Calculated properties

Q: What does RPBE//rev-vdW-DF2 give for HCHO(ads) → CH₂(ads) + O(ads) on Ir(111) at a PF₃ precoverage of 2.9 nm⁻² (1.03 nm² cell) (remark: any barrier to entering the layer is left out)?
A: The saddle-point energy with respect to the gaseous reactant is 0.85 eV.

Q: What does r2SCAN+rVV10//rev-vdW-DF2 give for the reaction HI* → H* + I* on Ru(0001) precovered with 3.1 Me-amd per nm² (1.59 nm² cell, Me-amd: N,N'-dimethylacetamidinate) (remark: the same calculation in rev-vdW-DF2 missed its lab check on clean surfaces' barriers; any barrier to entering the layer is left out; the saddle is mainly another motion than the bond's breaking)?
A: The saddle-point energy with respect to the gaseous reactant is -0.29 eV.

Q: What does r2SCAN+rVV10//rev-vdW-DF2 give for the reaction Co(tmeda)Cl2* → CoCl2* + tmeda* on Co/Si-terminated CoSi(100) precovered with 14.1 Si per nm² (1.56 nm² cell, tmeda: tetramethylethylenediamine) (remark: the same calculation in rev-vdW-DF2 missed its lab check on clean surfaces' barriers; the surface itself rearranges; a lower path, on which other bonds change too, may exist; only an estimate, as no saddle converged; the slab's lower magnetic state isn't used; further bonds break past the saddle)?
A: The saddle-point energy with respect to the gaseous reactant is -0.36 eV.

Task: estimate the RPBE//rev-vdW-DF2 result for the reaction HCHO* → CH2* + O* on Mo(110) precovered with 3.6 PF3 per nm² (1.12 nm² cell) (remark: any barrier to entering the layer is left out).
Answer: saddle-point energy with respect to the gaseous reactant -1.19 eV

Q: What does r2SCAN+rVV10//rev-vdW-DF2 give for the dissociation of SiH₃N(CH₃)₂* into N(CH₃)₂* and SiH₃* on the Si-terminated CoSi₂(111) slab precovered by CH₂CHCH₂ at 6.3 per nm² (1.12 nm² cell) (remark: the same calculation in rev-vdW-DF2 missed its lab check on clean surfaces' barriers; the barrier may be too high, as the path starts above the reactants' lowest state; the surface itself rearranges; the layer rearranges into a higher form than its reference, and a lower one may exist; the search may have missed a lower arrangement of the layer; the barrier may be too low, as DFT didn't follow the whole path; a lower path may have been missed)?
A: The saddle-point energy with respect to the gaseous reactant is 7.13 eV.

Q: What does optB88-vdW//rev-vdW-DF2 give for the reaction HCl* → Cl* + H* on Ru/Si-terminated CsCl-type RuSi(110) precovered with 8.2 Cl per nm² (0.97 nm² cell) (remark: the same calculation in rev-vdW-DF2 missed its lab check on clean surfaces' barriers; the layer has a lower arrangement that the search missed; the surface itself rearranges; the layer rearranges into a higher form than its reference, and a lower one may exist; the search may have missed a lower arrangement of the layer)?
A: The saddle-point energy with respect to the gaseous reactant is 0.28 eV.

Task: estimate the r2SCAN+rVV10//rev-vdW-DF2 result for the reaction Cu(hfac)(cod)* → Cu(CF3C(O)CC(CF3)O)(cod)* + H* on Al-terminated θ-CuAl2(001) precovered with 1.6 hfac per nm² (1.83 nm² cell, cod: 1,5-cyclooctadiene, hfac: hexafluoroacetylacetonate) (remark: the same calculation in rev-vdW-DF2 missed its lab check on clean surfaces' barriers; the surface itself rearranges; the layer rearranges into a higher form than its reference, and a lower one may exist).
Answer: saddle-point energy with respect to the gaseous reactant -0.69 eV

Task: estimate the rev-vdW-DF2 result for the reaction WCl5* → WCl4* + Cl* on Si-terminated tetragonal WSi2(112) precovered with 4.8 CH3 per nm² (1.24 nm² cell) (remark: this method missed its lab check on clean surfaces' barriers; the surface itself rearranges; the layer rearranges into a higher form than its reference, and a lower one may exist; getting through the layer probably has a higher barrier).
Answer: saddle-point energy with respect to the gaseous reactant 0.17 eV